DFT results

Compound; Case; Functional; Remark; Result
LaOS(201) (Cmce)/AgScO2(0001) (R-3m) interface; -; r²SCAN+rVV10; -; "work of separation 1.65 J/m²; shortest distance across 2.14 Å; interface dipole 0.73 eV"
largely disordered Pb3Ru deposited on a-HfSiO4, interfacial oxygen 2 nm⁻²; -; r2SCAN; "a learned potential made the glass; this method failed its lab check"; effective work function 4.704 eV
Ir2Si contact to Si(111), with segregated Te; -; r²SCAN with HSE06 band edges; this method failed its lab check; "electron barrier 0.49 eV; hole barrier 0.63 eV"
ZrSiSe(001) (P4/nmm) contact to BaMg2P2(0001) (P-3m1); -; r²SCAN+rVV10 with HSE06 band edges; this method failed a lab check: a barrier's change between two metals on one substrate; "electron barrier 1.54 eV; hole barrier 0.21 eV"
ML ZrSe3 supported on Pt3Sn(111); -; r²SCAN+rVV10 with HSE06 band edges; "the sheet didn't stay whole; this method failed a lab check: a barrier's change between two contacts, against spectra"; "electron barrier 0.30 eV; hole barrier 0.924 eV"
NbN on Si(110); -; r²SCAN with HSE06 band edges; this method failed its lab check; "electron barrier 0.33 eV; hole barrier 0.79 eV"
NiSi2(110) (Fm-3m) contact to SrBi2Ta2O9(100) (Cmc2_1); -; r²SCAN+rVV10 with HSE06 band edges; this method failed a lab check: a barrier's change between two metals on one substrate; "electron barrier 0.64 eV; hole barrier 3.10 eV"
Mo2N(100) (I4_1/amd)/Bi4Te3(10-14) (R-3m) interface; -; r²SCAN+rVV10; this method failed a lab check: work of separation; work of separation 1.74 J/m²
Mg2NF(001) (I4_1/amd) on top of Sr2ZnN2(001) (I4/mmm); -; r²SCAN+rVV10 with HSE06 band edges; -; "valence offset (film less substrate) -1.84 eV; conduction offset (film less substrate) 0.21 eV"
BaGe on Si(111); -; r²SCAN with HSE06 band edges; -; "electron barrier 0.69 eV; hole barrier 0.43 eV"
a-Ga2O3/GaN interface; -; r2SCAN; a learned potential made the glass; "insulator density 4.987 g/cm³; insulator's optical permittivity 3.396"
Ga deposited on a-HfO2; -; r2SCAN; a learned potential made the glass; "work function of the parted electrode 4.232 eV; unrelaxed work of separation 0.761 J/m²"
YPO4(100) (I4_1/amd) on top of TiS2(0001) (P-3m1); -; r²SCAN+rVV10 with HSE06 band edges; -; "valence offset (film less substrate) -2.45 eV; conduction offset (film less substrate) 4.81 eV"
amorphous Si2Ta2O9 on 4H-SiC; -; r²SCAN with hybrid band edges; a learned potential made the glass; hole barrier 2.582 eV
Nb5N6(10-12) (P6_3/mcm)/Ca2GeO4(100) (Pnma) interface; -; r²SCAN+rVV10; -; "shortest distance across 2.23 Å; interface dipole 2.78 eV"
crystalline Nb3TaN4 on amorphous HfO2 with 2 O/nm² between them; -; r2SCAN; a learned potential made the glass; "work function of the parted electrode 5.104 eV; unrelaxed work of separation 4.070 J/m²"
Pt3Si contact to 6H-SiC(000-1); -; r²SCAN with HSE06 band edges; this method failed its lab check; "electron barrier 0.70 eV; hole barrier 2.21 eV"
TiN(100) (Fm-3m)/CdSiAs2(101) (I-42d) interface; -; r²SCAN+rVV10; this method failed a lab check: work of separation; work of separation 0.45 J/m²
TiSi contact to H-terminated diamond(111); -; r²SCAN with HSE06 band edges; this method failed its lab check; "electron barrier 4.70 eV; hole barrier 0.60 eV"
NbN(100) (Fm-3m)/Ga2AsP(100) (P-4m2) [zincblende (110)] interface; -; r²SCAN+rVV10; this method failed a lab check: work of separation; work of separation 1.25 J/m²
Si0.5625Ge0.4375/Si0.34375Ge0.625Sn0.03125 on Si0.5Ge0.5(001); -; HSE06 + SOC; -; "electron barrier from the first layer into the second 0.140 eV; hole barrier from the first layer into the second -0.291 eV; calculated first layer's gap 0.955 eV; calculated second layer's gap 0.805 eV"
Zn(0001) on MoN(0001) (δ-MoN structure); -; r²SCAN+rVV10; -; "work of separation 2.07 J/m²; contact angle 0 degrees; spacing 1.35 Å"
CdS(110) (F-43m) on top of InAs(110) (F-43m); -; r²SCAN+rVV10 with HSE06 band edges; -; valence offset (film less substrate) -1.31 eV
Ru2Si(001) (Pnma)/SrTiN2(001) (P4/nmm) interface; -; r²SCAN+rVV10; this method failed a lab check: work of separation; work of separation 2.04 J/m²
GeTe(100) (Fm-3m)/AgAlS2(101) (I-42d) interface; -; r²SCAN+rVV10; -; "work of separation 0.46 J/m²; shortest distance across 2.50 Å; interface dipole -0.46 eV"
Rh(100) (Fm-3m)/Ca3V2O8(100) (C2/m) interface; -; r²SCAN+rVV10; this method failed a lab check: work of separation; work of separation 1.11 J/m²
Sr(111) on top of TaN-terminated Ta2N(−12−11) (ε-Fe2N structure); -; r²SCAN+rVV10; -; spacing 2.78 Å
RbHoS2(10-14) (R-3m)/BaZnOS(010) (Cmcm) interface; -; r²SCAN+rVV10; -; "work of separation 0.54 J/m²; shortest distance across 2.84 Å; interface dipole -0.82 eV"
Al4C3(0001) (R-3m)/GaSe(0001) (P6_3/mmc) interface; -; r²SCAN+rVV10; -; "work of separation 0.32 J/m²; shortest distance across 3.27 Å; interface dipole -0.04 eV"
NbN(10-10) (P-6m2)/In4Se3(010) (Pnnm) interface; -; r²SCAN+rVV10; -; "shortest distance across 2.61 Å; interface dipole 0.53 eV"
CoSi2(110)/Si(110) interface with Mo substituted for Co; 1.59×10¹⁴ cm⁻²; HSE06; "another sort of site lies lower; an idealized interface; the same calculation in r2SCAN failed its lab check"; shift of the electron barrier (doped less clean) -0.06 eV
W(100) (Im-3m)/TaN(100) (Fm-3m) interface; -; r²SCAN+rVV10; -; "work of separation 6.41 J/m²; shortest distance across 2.14 Å; contact potential 1.10 eV"